First-principles data

* KRhO2 [R-3m], Co substituting for Rh, 1 in 7: LAK (remark: doubtful: it includes the strain energy of another functional's geometry) substitution energy E<sub>sub</sub> -0.28 eV
* B2 VRu, scandium replacing vanadium (Sc<sub>V</sub>), 1 in 16: r²SCAN-L (remark: doubtful: it includes the strain energy of another functional's geometry) substitution energy E<sub>sub</sub> -0.88 eV
* triclinic Ba<sub>3</sub>Zn<sub>3</sub>Ga [P-1], strontium replacing barium (SrBa) (7-fold site), 1 in 12: optB88-vdW (remark: doubtful: it includes the strain energy of another functional's geometry) substitution energy E<sub>sub</sub> 0.00 eV
* orthorhombic Cd<sub>2</sub>Zn<sub>2</sub>S<sub>3</sub>Se [Fmm2], arsenic replacing sulfur (AsS) (site 2 of 2), 1 in 12: HSE (remark: doubtful: it includes the strain energy of another functional's geometry) substitution energy E<sub>sub</sub> 2.36 eV
* triclinic Au<sub>5</sub>BiS<sub>4</sub> [P-1], arsenic replacing sulfur (AsS) (2-fold site), 1 in 12: GGA-PBEsol substitution energy E<sub>sub</sub> 0.85 eV
* monoclinic CdHg<sub>2</sub>Se<sub>2</sub>Te [Cm], antimony replacing tellurium (SbTe), 1 in 6: HSE substitution energy E<sub>sub</sub> 1.81 eV
* trigonal HfTa<sub>2</sub>Nb<sub>3</sub>C<sub>6</sub> [P3m1], nitrogen replacing carbon (NC) (site 5 of 6), 1 in 24: HSE (remark: doubtful: it includes the strain energy of another functional's geometry) substitution energy E<sub>sub</sub> -0.91 eV
* monoclinic Ga<sub>5</sub>Al<sub>3</sub>Sb<sub>8</sub> [Cm], tin replacing antimony (SnSb) (site 2 of 8), 1 in 24: GGA-PBEsol (remark: doubtful) substitution energy E<sub>sub</sub> 0.54 eV
* monoclinic tungsten diarsenide [C2/m], tellurium replacing tungsten (TeW), 1 in 12: PET-OMat-S (machine-learned potential) substitution energy E<sub>sub</sub> 3.07 eV
* cubic pyrochlore calcium pyrotantalate, silver replacing tantalum (AgTa), 1 in 8: r²SCAN substitution energy E<sub>sub</sub> 13.08 eV
* tetragonal Zr<sub>5</sub>Co<sub>2</sub>Ga [I4/mcm], lithium replacing gallium (LiGa), 1 in 4: HSE (remark: doubtful: it includes the strain energy of another functional's geometry) substitution energy E<sub>sub</sub> 2.17 eV
* orthorhombic Sc<sub>4</sub>GeTe<sub>3</sub> [Cmmm], antimony replacing germanium (SbGe), 1 in 4: GGA-PBEsol substitution energy E<sub>sub</sub> 0.03 eV
* tetragonal dinickel boride [I4/mcm], scandium replacing nickel (ScNi), 1 in 16: GGA-PBEsol substitution energy E<sub>sub</sub> -0.06 eV
* trigonal Mo<sub>4</sub>S<sub>2</sub>SeTe<sub>5</sub> [P3m1], phosphorus replacing sulfur (PS) (site 2 of 2), 1 in 6: PET-MAD-S 1.6 (machine-learned potential) (remark: doubtful: it includes the strain energy of another functional's geometry) substitution energy E<sub>sub</sub> 1.03 eV
* orthorhombic Ba<sub>2</sub>CuO<sub>3</sub> [Immm], rhenium replacing copper (ReCu), 1 in 5: r²SCAN (remark: doubtful) substitution energy E<sub>sub</sub> -0.92 eV
* monoclinic Cd<sub>7</sub>ZnSeTe<sub>7</sub> [Cm], sulfur replacing tellurium (STe) (site 3 of 7), 1 in 21: GGA-PBEsol substitution energy E<sub>sub</sub> -0.42 eV